Computed values

formula	case	theory	remark	base-10 logarithm of the forward reaction rate constant in s⁻¹ at 200 °C	base-10 logarithm of the forward reaction rate constant in s⁻¹ at 300 °C	base-10 logarithm of the forward reaction rate constant in s⁻¹ at 400 °C
CH3CH(CH3)OH(ads) → CH3CH(CH3)O(ads) + H(ads) on MeCp-covered Rh(111) (1.9 MeCp/nm²)	1.57 nm² cell	harmonic transition-state theory on r2SCAN+rVV10//rev-vdW-DF2	the same calculation in rev-vdW-DF2 missed its lab check on clean surfaces' barriers; the slab's lower magnetic state isn't used; may be too fast, as any rise to the separated fragments isn't counted	7.7	8.6	9.2